{"compound": "Ca7SnNb8F48", "space_group": "Cm", "method": "DFT (r2SCAN)", "remark": "the magnetic order is undecided", "largest local moment [Bohr magnetons]": 0.52, "magnetisation μ0M [T]": 0.08, "E(lowest non-FM order) − E(FM) [meV per magnetic atom]": 0.0}
{"compound": "Ti3NbAl2", "space_group": "P-3m1", "method": "DFT (r2SCAN)", "remark": "the magnetic order is undecided", "largest local moment [Bohr magnetons]": 0.08, "magnetisation μ0M [T]": 0.01, "absolute value of the spin polarization at EF [%]": 9, "E(lowest non-FM order) − E(FM) [meV per magnetic atom]": 0.0}
{"compound": "Sc6VO12", "space_group": "R-3", "method": "DFT (r2SCAN)", "largest local moment [Bohr magnetons]": 0.11, "magnetisation μ0M [T]": 0.06, "absolute value of the spin polarization at EF [%]": 91, "E(lowest non-FM order) − E(FM) [meV per magnetic atom]": 28}
{"compound": "Ba7Ag2Bi", "space_group": "Cmc21", "method": "r2SCAN+rVV10", "largest local moment [Bohr magnetons]": 0.10, "magnetisation μ0M [T]": 0.00, "absolute value of the spin polarization at EF [%]": 0.00, "E(lowest non-FM order) − E(FM) [meV per magnetic atom]": -29}
{"compound": "MnAs2O6", "space_group": "P-31m", "method": "r2SCAN+U", "largest local moment [Bohr magnetons]": 4.34, "magnetisation μ0M [T]": 0.00, "E(lowest non-FM order) − E(FM) [meV per magnetic atom]": -4}
{"compound": "Nb4IrB4", "space_group": "Immm", "method": "DFT (r2SCAN)", "remark": "the magnetic order is undecided", "largest local moment [Bohr magnetons]": 0.18, "magnetisation μ0M [T]": 0.03, "absolute value of the spin polarization at EF [%]": 16, "E(lowest non-FM order) − E(FM) [meV per magnetic atom]": 0.0}
{"compound": "Li15IrNb2O15", "space_group": "C2/m", "method": "DFT (r2SCAN)", "remark": "the magnetic order is undecided", "largest local moment [Bohr magnetons]": 0.85, "magnetisation μ0M [T]": 0.07}
{"compound": "diiron trioxide", "space_group": "Cmc2_1", "method": "hybrid DFT (HSE06)", "largest local moment [Bohr magnetons]": 3.66, "magnetisation μ0M [T]": 0.00, "E(lowest non-FM order) − E(FM) [meV per magnetic atom]": -332, "experiment": "Fe2O3 (maghemite (γ)): saturation magnetisation = 0.54 T (298 K); Fe2O3 (α, corundum, R-3c): ordered moment = 5 μB (for Fe, approximate, neutron diffraction)"}
{"compound": "Sc9GaN9", "space_group": "P4/mmm", "method": "DFT (r2SCAN)", "remark": "the magnetic order is undecided", "largest local moment [Bohr magnetons]": 0.07, "magnetisation μ0M [T]": 0.01, "absolute value of the spin polarization at EF [%]": 15}
{"compound": "Ni2IrPt", "space_group": "P4/mmm", "method": "DFT (r2SCAN)", "largest local moment [Bohr magnetons]": 0.81, "magnetisation μ0M [T]": 0.00, "absolute value of the spin polarization at EF [%]": 0.00, "E(lowest non-FM order) − E(FM) [meV per magnetic atom]": -34}
{"compound": "Li2FeO2", "space_group": "C2/m", "method": "hybrid DFT (HSE06)", "largest local moment [Bohr magnetons]": 3.35, "magnetisation μ0M [T]": 0.00, "E(lowest non-FM order) − E(FM) [meV per magnetic atom]": -1}
{"compound": "NaPtSc6I12", "space_group": "R-3", "method": "r2SCAN+rVV10", "remark": "the magnetic order is undecided", "largest local moment [Bohr magnetons]": 0.08, "magnetisation μ0M [T]": 0.02}
{"compound": "Ba3PbN", "space_group": "Pm-3m", "method": "DFT (r2SCAN)", "remark": "the magnetic order is undecided", "largest local moment [Bohr magnetons]": 0.35, "magnetisation μ0M [T]": 0.05, "absolute value of the spin polarization at EF [%]": 47, "E(lowest non-FM order) − E(FM) [meV per magnetic atom]": -1}
{"compound": "GdAg16Cd7InSn7Te16Se16", "space_group": "Cmm2", "method": "r2SCAN+rVV10", "remark": "the magnetic order is undecided", "largest local moment [Bohr magnetons]": 6.98, "magnetisation μ0M [T]": 0.04, "E(lowest non-FM order) − E(FM) [meV per magnetic atom]": 0.0}
{"compound": "HfZrCuZn2Al", "space_group": "Cm", "method": "DFT (r2SCAN)", "largest local moment [Bohr magnetons]": 0.67, "magnetisation μ0M [T]": 0.25, "absolute value of the spin polarization at EF [%]": 3, "E(lowest non-FM order) − E(FM) [meV per magnetic atom]": 17}
{"compound": "Mn11GaGe11O33(BO3)", "space_group": "P1", "method": "r2SCANh", "remark": "the magnetic order is undecided", "largest local moment [Bohr magnetons]": 4.21, "E(lowest non-FM order) − E(FM) [meV per magnetic atom]": -16}